Relaxed structures from a DFT study of interstitial Cu near the interface of SiO2 on Si(001) (model 2)

They can include metastable forms and reference structures, such as a clean host or a free molecule. Learned potentials proposed many of the starting structures, and made any amorphous part.

A periodic cell (CuH6O84Si167, net moment 1 μB), relaxed in HSE06:
258
Lattice="12.1738 0 0 0 12.1738 0 0.0833 -0.0539 29.9199" pbc="T T T"
H 12.106 8.165 0.074
Si 9.055 6.945 0.233
Si 7.037 10.747 0.556
Si 4.117 5.254 0.69
O 7.842 7.925 0.694
Si 0.942 0.406 0.838
O 8.607 5.57 0.954
Si 10.062 3.009 1.111
O 3.898 6.803 1.092
Si 11.152 7.749 1.115
H 3.533 1.228 1.17
Si 4.921 1.756 1.248
Si 0.021 4.099 1.241
O 2.054 11.429 1.173
Si 10.921 11.639 1.284
O 2.994 9.101 1.91
Si 7.318 8.845 1.963
Si 6.161 0.05 2.23
Si 1.138 2.337 2.309
Si 8.743 4.59 2.257
Si 4.75 3.759 2.386
Si 3.552 7.655 2.438
Si 9.932 1.148 2.498
Si 12.053 6.068 2.485
Si 11 9.65 2.487
Si 2.522 10.564 2.475
Si 5.597 8.01 3.529
Si 7.941 0.661 3.649
Si 6.747 4.272 3.553
Si 9.037 9.19 3.636
Si 4.365 11.496 3.629
Si 2.965 3.005 3.687
Si 1.8 6.676 3.716
Si 10.278 5.458 3.842
Si 0.643 10.219 3.843
Si 11.656 1.814 3.887
Si 6.14 6.129 4.907
Si 3.688 1.166 4.981
Si 7.32 2.477 5
Si 4.948 9.719 5.034
Si 8.5 10.995 5.029
Si 2.398 4.837 5.058
Si 9.643 7.353 5.057
Si 0.056 12.106 5.137
Si 10.981 3.655 5.17
Si 1.229 8.427 5.181
Si 4.3 5.479 6.311
Si 1.904 0.565 6.419
Si 5.5 1.828 6.353
Si 9.121 3.033 6.434
Si 7.864 6.704 6.415
Si 11.506 7.887 6.44
Si 3.111 9.093 6.41
Si 6.715 10.363 6.416
Si 10.343 11.539 6.41
Si 0.626 4.271 6.493
Si 6.107 0.015 7.744
Si 4.898 3.659 7.712
Si 3.689 7.269 7.746
Si 9.748 1.192 7.766
Si 1.26 2.397 7.772
Si 8.51 4.873 7.769
Si 12.148 6.089 7.822
Si 7.287 8.532 7.775
Si 10.943 9.728 7.785
Si 2.491 10.921 7.772
Si 7.932 0.586 9.115
Si 11.594 1.778 9.118
Si 3.087 3.034 9.101
Si 6.699 4.25 9.127
Si 1.841 6.716 9.117
Si 5.473 7.915 9.133
Si 9.114 9.12 9.13
Si 0.628 10.337 9.107
Si 4.302 11.568 9.113
Si 10.325 5.463 9.159
Si 2.463 4.869 10.434
Si 3.678 1.199 10.478
Si 7.302 2.393 10.466
Si 10.95 3.598 10.459
Si 6.113 6.099 10.476
Si 9.73 7.316 10.495
Si 1.232 8.542 10.494
Si 4.877 9.756 10.483
Si 8.534 10.948 10.492
Si 12.201 12.133 10.507
Si 5.496 1.774 11.849
Si 9.124 2.973 11.817
Si 0.629 4.232 11.754
Si 4.28 5.49 11.804
Si 11.552 7.953 11.84
Si 6.7 10.366 11.835
Si 1.872 0.563 11.86
Si 7.911 6.745 11.861
Si 3.047 9.194 11.851
Si 10.371 11.503 11.868
Si 1.267 2.437 13.115
Si 4.89 3.64 13.133
Si 8.516 4.839 13.092
Si 12.179 6.07 13.064
Si 3.692 7.346 13.12
Si 9.717 1.142 13.201
Si 7.354 8.613 13.223
Si 10.981 9.722 13.322
Si 2.438 10.947 13.334
Si 6.033 12.117 13.254
Si 11.621 1.778 14.422
Si 10.339 5.519 14.43
Si 1.813 6.752 14.357
Si 3.084 3.045 14.485
Si 6.676 4.305 14.517
Si 5.503 7.982 14.489
Si 7.881 0.493 14.574
Si 9.147 9.145 14.702
Si 0.612 10.342 14.747
Si 4.266 11.503 14.744
Cu 8.783 4.258 15.686
Si 2.542 4.993 15.663
Si 7.35 2.379 15.844
Si 11.05 3.576 15.769
Si 6.301 6.242 15.804
Si 3.655 1.289 15.943
Si 9.393 7.106 15.885
Si 12.171 0.139 15.989
Si 1.164 8.353 15.955
Si 4.859 9.579 16.106
Si 8.486 10.966 16.132
O 7.805 6.73 16.424
Si 0.629 4.523 16.951
Si 4.201 6.049 17.004
Si 11.479 7.299 17.076
Si 10.118 0.232 17.203
Si 5.524 1.996 17.209
Si 9.373 2.54 17.223
Si 1.786 0.942 17.332
Si 3.206 8.234 17.272
Si 6.745 9.972 17.529
O 12.121 5.877 17.583
O 5.3 3.366 18.043
H 2.164 12 18.234
O 5.973 0.876 18.282
Si 1.456 3.031 18.508
O 11.327 8.112 18.468
O 9.148 3.256 18.698
Si 4.26 4.429 18.681
O 2.997 8.519 18.882
O 2.891 3.624 19.027
Si 6.021 11.617 19.013
O 9.927 10.177 19.173
Si 7.287 8.412 19.336
O 8.838 7.867 19.4
Si 10.511 11.666 19.385
O 6.262 7.146 19.491
Si 10.254 8.647 19.52
O 4.548 11.349 19.636
O 0.47 2.956 19.791
O 12.077 11.715 19.843
O 4.885 4.955 20.074
O 7.086 11.702 20.233
Si 8.916 3.178 20.303
Si 2.942 8.322 20.489
O 9.664 0.096 20.623
O 7.896 1.975 20.627
Si 5.394 6.377 20.64
H 7.077 9.227 20.554
O 2.344 0.019 20.801
O 1.451 7.893 20.936
O 10.988 8.633 20.946
Si 8.136 0.436 21.045
O 10.334 2.897 21.012
O 8.256 4.493 20.985
O 4.082 7.271 20.984
Si 3.664 11.258 20.978
Si 11.922 2.768 21.215
O 3.237 9.728 21.208
Si 0.767 12.113 21.167
Si 12.206 7.899 21.713
O 0.209 1.325 21.768
O 11.728 6.365 21.82
O 6.327 6.007 21.918
O 4.556 11.703 22.239
O 0.166 3.858 22.31
Si 7.348 4.798 22.307
O 0.635 10.985 22.284
H 7.971 0.22 22.483
O 6.574 3.443 22.761
Si 12.023 5.286 22.969
O 0.117 8.636 23.161
O 8.257 5.226 23.584
Si 12.226 10.207 23.554
O 4.985 1.567 23.742
Si 4.614 0.004 23.775
O 1.15 5.797 23.752
O 10.718 10.743 23.805
O 10.817 5.29 24.025
Si 6.112 2.652 24.095
O 3.165 11.918 24.441
Si 9.425 4.796 24.625
O 5.731 11.394 24.621
O 7.335 1.874 24.832
O 9.549 3.185 24.758
O 8.217 10.625 24.795
O 0.984 10.492 24.852
O 3.233 5.23 25.042
O 5.609 6.35 24.973
O 6.327 8.876 24.972
Si 9.733 11.097 25.038
O 5.467 3.737 25.089
O 9.656 0.539 25.226
Si 1.651 5.412 25.22
Si 6.734 10.387 25.362
Si 8.834 1.919 25.453
Si 4.741 5.097 25.514
Si 2.39 10.983 25.496
O 0.977 3.989 25.644
Si 6.043 7.599 25.899
O 3.307 9.716 25.905
O 9.193 5.474 26.081
O 1.278 6.628 26.224
O 10.322 10.196 26.241
O 2.906 2.449 26.576
O 7.368 7.244 26.75
Si 1.38 2.918 26.797
O 0.447 1.571 26.858
O 4.845 7.907 26.936
O 2.132 11.764 26.881
O 8.77 2.212 27.037
O 6.666 10.547 26.99
O 4.738 5.152 27.128
H 3.622 2.643 27.187
Si 8.272 6.025 27.292
Si 3.729 9.001 27.301
O 12.023 8.515 27.519
Si 1.092 7.44 27.612
Si 11.132 9.884 27.59
Si 0.902 0.237 27.692
O 7.304 4.809 27.773
O 2.427 8.303 27.949
O 12.007 11.217 27.876
O 5.428 2.913 28.105
O 1.167 3.704 28.175
Si 5.772 4.502 28.167
O 5.497 0.288 28.293
O 4.427 10.046 28.334
Si 5.836 10.866 28.372
O 9.293 0.159 28.533
O 9.138 6.586 28.545
Si 8.874 1.72 28.556
O 0.92 6.289 28.755
O 10.008 9.795 28.776
Si 5.859 1.668 29.063
O 1.282 0.732 29.189
O 7.451 1.811 29.308
Si 1.312 4.802 29.327
O 9.862 2.656 29.424
O 5.487 5.121 29.621
Si 9.402 11.095 29.609
O 2.873 4.746 29.802

A periodic cell (H6O84Si167), relaxed in r2SCAN:
257
Lattice="12.1738 0 0 0 12.1738 0 0.0833 -0.0539 29.9199" pbc="T T T"
H 12.136 8.198 0.044
Si 9.08 6.962 0.196
Si 7.035 10.755 0.537
Si 4.116 5.26 0.659
O 7.863 7.944 0.655
Si 0.941 0.418 0.809
O 8.617 5.586 0.913
O 3.878 6.812 1.049
H 3.529 1.244 1.112
Si 10.066 3.02 1.08
Si 11.177 7.77 1.078
O 2.051 11.433 1.136
Si 4.915 1.77 1.212
Si 0.029 4.107 1.209
Si 10.916 11.654 1.254
Si 7.326 8.851 1.934
O 2.994 9.112 1.878
Si 6.15 0.064 2.205
Si 8.742 4.605 2.22
Si 1.139 2.346 2.288
Si 4.742 3.771 2.361
Si 12.066 6.083 2.448
Si 3.55 7.662 2.406
Si 2.52 10.575 2.449
Si 9.925 1.163 2.472
Si 11.002 9.666 2.458
Si 6.745 4.29 3.522
Si 5.596 8.014 3.5
Si 7.932 0.677 3.625
Si 9.041 9.2 3.614
Si 4.357 11.51 3.611
Si 2.961 3.02 3.671
Si 1.805 6.688 3.695
Si 10.284 5.477 3.805
Si 0.643 10.235 3.822
Si 11.651 1.827 3.865
Si 6.136 6.14 4.889
Si 3.681 1.181 4.968
Si 7.314 2.497 4.977
Si 2.397 4.852 5.046
Si 9.648 7.362 5.037
Si 4.945 9.728 5.011
Si 8.495 11.01 5.004
Si 10.983 3.678 5.142
Si 0.052 12.121 5.12
Si 1.23 8.441 5.16
Si 5.492 1.852 6.339
Si 4.297 5.494 6.302
Si 1.896 0.584 6.41
Si 9.121 3.064 6.405
Si 7.863 6.719 6.396
Si 11.51 7.897 6.427
Si 3.108 9.108 6.398
Si 6.711 10.377 6.397
Si 10.335 11.557 6.39
Si 0.622 4.285 6.483
Si 6.105 0.037 7.725
Si 9.754 1.228 7.733
Si 4.889 3.677 7.714
Si 3.683 7.284 7.74
Si 1.257 2.416 7.774
Si 8.505 4.891 7.759
Si 12.147 6.101 7.821
Si 7.285 8.547 7.759
Si 10.933 9.741 7.764
Si 2.485 10.939 7.761
Si 7.94 0.633 9.076
Si 11.585 1.795 9.117
Si 3.078 3.058 9.119
Si 6.694 4.271 9.125
Si 1.843 6.723 9.124
Si 5.469 7.932 9.122
Si 9.112 9.128 9.12
Si 0.613 10.351 9.089
Si 4.296 11.599 9.102
Si 10.318 5.477 9.157
Si 8.562 11.002 10.432
Si 3.683 1.224 10.493
Si 7.303 2.414 10.465
Si 10.946 3.615 10.468
Si 2.461 4.888 10.476
Si 6.105 6.122 10.477
Si 9.711 7.322 10.506
Si 1.204 8.556 10.477
Si 4.873 9.782 10.461
Si 12.198 12.141 10.502
Si 6.72 10.466 11.747
Si 9.122 2.981 11.83
Si 0.606 4.264 11.79
Si 4.296 5.514 11.842
Si 3.016 9.233 11.813
Si 1.863 0.584 11.861
Si 5.5 1.827 11.872
Si 7.888 6.754 11.883
Si 11.543 7.938 11.852
Si 10.373 11.499 11.868
Si 1.253 2.451 13.132
Si 8.494 4.832 13.137
Si 12.112 6.07 13.139
Si 3.634 7.4 13.095
Si 7.369 8.737 13.122
Si 9.726 1.131 13.205
Si 4.935 3.683 13.211
Si 6.042 12.144 13.248
Si 10.958 9.694 13.336
Si 2.419 10.959 13.332
Si 5.453 8.229 14.338
Si 1.794 6.75 14.377
Si 11.615 1.783 14.451
Si 3.091 3.048 14.489
Si 10.274 5.426 14.504
Si 7.912 0.412 14.584
Si 6.823 4.084 14.604
Si 9.121 9.063 14.736
Si 4.256 11.53 14.732
Si 0.599 10.329 14.758
O 6.312 6.958 14.914
Si 2.555 4.987 15.674
Si 10.99 3.582 15.783
Si 3.667 1.3 15.95
Si 7.451 2.271 15.883
Si 12.168 0.121 16.006
Si 9.398 7.017 15.987
Si 1.174 8.347 15.988
Si 6.513 5.876 16.099
Si 4.835 9.624 16.132
Si 8.533 10.911 16.156
Si 0.641 4.469 16.946
Si 4.206 6.004 17.066
Si 11.509 7.262 17.13
Si 10.134 0.229 17.248
Si 5.57 1.946 17.208
Si 9.393 2.553 17.198
Si 1.807 0.883 17.335
Si 3.229 8.228 17.303
Si 6.765 9.94 17.532
O 12.173 5.84 17.609
O 5.351 3.341 18.028
H 2.2 11.926 18.215
O 5.925 0.833 18.328
Si 1.477 2.964 18.502
O 11.321 8.046 18.537
O 9.151 3.333 18.648
Si 4.277 4.356 18.706
O 3.016 8.519 18.912
O 2.925 3.518 19.043
Si 6.026 11.565 19.034
O 9.899 10.135 19.184
Si 7.264 8.371 19.365
Si 10.507 11.618 19.407
O 6.247 7.091 19.497
O 8.815 7.83 19.472
Si 10.235 8.613 19.564
O 4.556 11.243 19.646
O 0.474 2.915 19.777
O 12.078 11.632 19.861
O 4.901 4.879 20.103
Si 8.918 3.181 20.249
O 7.086 11.668 20.26
O 7.903 1.955 20.51
Si 2.941 8.289 20.518
H 7.009 9.189 20.572
O 9.669 0.052 20.658
Si 5.382 6.32 20.654
O 2.352 -0.029 20.792
O 1.437 7.872 20.939
Si 8.137 0.443 21.03
O 10.326 2.858 20.97
O 8.259 4.479 20.968
O 4.062 7.206 20.993
O 10.973 8.64 20.992
Si 3.67 11.207 20.992
Si 11.914 2.723 21.195
Si 0.775 12.062 21.171
O 3.245 9.679 21.27
Si 12.196 7.876 21.728
O 0.199 1.279 21.754
O 11.71 6.339 21.801
O 6.323 5.974 21.935
O 4.571 11.694 22.233
O 0.152 3.819 22.291
Si 7.36 4.771 22.3
O 0.671 10.944 22.306
H 7.952 0.319 22.478
O 6.61 3.398 22.747
Si 12.027 5.255 22.944
O 0.123 8.595 23.189
O 8.27 5.217 23.571
Si 12.232 10.174 23.568
O 4.968 1.568 23.741
O 1.17 5.773 23.703
Si 4.602 0.001 23.77
O 10.721 10.724 23.788
O 10.84 5.267 24.023
Si 6.122 2.627 24.089
O 3.141 11.906 24.415
Si 9.439 4.774 24.609
O 5.712 11.4 24.636
O 9.548 3.159 24.717
O 7.333 1.829 24.828
O 8.21 10.634 24.759
O 6.324 8.879 24.948
O 0.972 10.465 24.881
O 3.254 5.217 25.006
O 5.627 6.347 24.951
Si 9.732 11.083 25.019
O 5.502 3.735 25.078
O 9.675 0.525 25.225
Si 1.669 5.401 25.179
Si 6.734 10.389 25.347
Si 8.838 1.9 25.435
Si 4.76 5.092 25.492
Si 2.394 10.965 25.489
O 0.993 3.976 25.602
Si 6.06 7.598 25.877
O 3.331 9.702 25.875
O 9.214 5.448 26.067
O 1.294 6.623 26.181
O 10.303 10.169 26.222
O 2.932 2.448 26.547
O 7.397 7.248 26.714
O 0.468 1.554 26.805
Si 1.397 2.907 26.759
O 4.869 7.9 26.93
O 2.158 11.743 26.883
O 8.773 2.225 27.014
O 6.687 10.535 26.979
O 4.743 5.156 27.109
H 3.644 2.65 27.164
Si 8.293 6.024 27.267
Si 3.744 8.993 27.281
O 12.027 8.503 27.484
Si 1.101 7.431 27.574
Si 11.133 9.872 27.565
Si 0.91 0.229 27.663
O 7.319 4.816 27.759
O 12.007 11.212 27.84
O 2.435 8.294 27.922
O 5.447 2.918 28.073
O 1.165 3.687 28.139
Si 5.784 4.511 28.148
O 5.513 0.294 28.259
O 4.429 10.051 28.312
Si 5.843 10.867 28.353
O 9.294 0.152 28.489
Si 8.883 1.72 28.529
O 9.169 6.598 28.509
O 0.922 6.277 28.715
O 10.014 9.785 28.761
Si 5.872 1.674 29.036
O 1.278 0.745 29.157
O 7.466 1.816 29.295
Si 1.319 4.79 29.288
O 9.883 2.654 29.389
O 5.501 5.131 29.604
Si 9.401 11.096 29.579
O 2.889 4.736 29.745
